DFT results

r²SCAN+rVV10 run on Ge(110), with one H on each top Ge atom, etch step (*Ge)(*GeH)2Ge(OCH3) + H2O(g) → (*Ge)(*GeH)Ge(OCH3)(OH) + *GeH2 (H2O breaking the Ge-Ge chain bond), 1.36 nm² cell finished: Ge-O distance at the transition state (a bond that the reaction forms) = 1.94 Å, Ge-H distance at the transition state (a bond that the reaction forms) = 1.80 Å, O-H distance at the transition state (a bond that the reaction breaks) = 1.17 Å, Ge-Ge distance at the transition state (a bond that the reaction breaks) = 3.51 Å, lower bound on the transition state's imaginary frequency = 510 cm-1